We ran transition-state theory on rev-vdW-DF2//r2SCAN+rVV10 on tricarbonyl(trimethylenemethane)ruthenium adsorbed on a full inhibitor layer of 1,3-dimethylimidazol-2-ylidene (bound by IMe → C5H7N2* + ½ H2; 3.4 per nm²) on clean (100)-oriented TiN surface (A = 1.78 nm² per cell) (remark: not checked against measurements; its electronic state is in doubt; with estimated vibrations) and found that its molecular desorption activation energy from the local Arrhenius slope at 250 °C is 0.48 eV, its base-10 logarithm of the rate constant for desorption of the intact molecule in s⁻¹ at 150 °C is 11.9 and its base-10 logarithm of the rate constant for desorption of the intact molecule in s⁻¹ at 250 °C is 13.0.

When the reaction C7H18NO3Si* + H* → C7H19NO3Si at a full inhibitor layer of (3-aminopropyl)triethoxysilane (bound by APTES + H* → SiC7H18NO2* + C2H6O; 1.7 per nm²) on amorphous HfO$_2$ surface with an OH density of 6.7 nm⁻² (A = 1.19 nm² per cell) is calculated with transition-state theory on r2SCAN+rVV10 (remark: this method missed its lab check on layers' densities and losses; one patch of a glass that a learned potential made; the loss may only thin the layer; the reference surface relaxed to a lower form), the log10 of the net turnover frequency in s⁻¹ at 150 °C, neglecting competing reactions is -24.4, the log10 of the net turnover frequency in s⁻¹ at 250 °C, neglecting competing reactions is -15.4, the log10 of the net turnover frequency in s⁻¹ at 350 °C, neglecting competing reactions is -9.3 and the log10 of the net turnover frequency in s⁻¹ at 450 °C, neglecting competing reactions is -4.9.

We ran transition-state theory on HSE06-D3(BJ)//r2SCAN+rVV10 on the reaction Mo(PhEt)(PhEt·H)* + H2 → MoH(PhEt)(PhEt·H)* + H* (with that H on an atom that held the fragment, and then MoC16H22 leaves to the gas) on Mo(PhEt)2-exposed amorphous SiO$_2$ (4.1 OH·nm⁻²) carrying O-Mo(PhEt)(PhEt·H)* from reaction with O-H* (cell footprint 1.45 nm², gas pressure set to 10 Pa) (remark: not checked against measurements; one patch of a glass that a learned potential made; the precursor's own reaction is doubtful; the slab has a lower form) and found that its E$_A$ (Arrhenius) for volatile product desorption at 250 °C is 1.40 eV and its log10[k$_{des}$(product) (s⁻¹)] at 250 °C is 6.4.

When the reaction Ru(EtCp)2 → C14H17Ru* + H* (by C-H scission; Ru(EtCp)2 = bis(ethylcyclopentadienyl)ruthenium) at a full inhibitor layer of aniline (bound by aniline → C6H6N* + ½ H2; 3.9 per nm²), less one molecule per cell, on bare copper(100) (A = 1.01 nm² per cell) is calculated with r2SCAN+rVV10 (remark: the inhibitors move aside, over an unknown barrier), the r‡(C–H) for the reacting atoms is 1.73 Å, the r‡(H–Cu) for the reacting atoms is 1.59 Å and the r‡(C–Cu) for the reacting atoms is 2.15 Å.

When the reaction Ir(MeCp)(chd) → Ir(chd)* + MeCp* (Ir(MeCp)(chd) = (1,3-cyclohexadiene)(methylcyclopentadienyl)iridium) on bare ruthenium(0001) (cell footprint 1.01 nm², gas pressure set to 10 Pa) is calculated with transition-state theory on rev-vdW-DF2//r2SCAN+rVV10 (remark: this method missed its lab check on sticking probabilities; a higher saddle may lie on the way; crowded by its periodic images; the adsorbed molecule has a nearly broken bond), the Arrhenius parameter E$_a$ for the rate constant from the adsorbed state at 250 °C is 0.27 eV and the log10 of the rate constant from the adsorbed state in s⁻¹ at 250 °C is 11.7.

We ran optB88-vdW//r2SCAN+rVV10 on the reaction [C4H9S]* + WOCl4 → Cl* + [C4H9S]WOCl3 at a full inhibitor layer of butanethiol (bound by BuSH → C4H9S* + ½ H2; 6.1 per nm²), less one molecule per cell, on bare tungsten(110) (A = 1.48 nm² per cell) (remark: not checked against measurements; from a constrained structure, not a true saddle; the reference layer relaxed to a lower form; the top may be a constrained point on the way into the layer) and found that its transition-state energy relative to the separated reactants is -0.96 eV.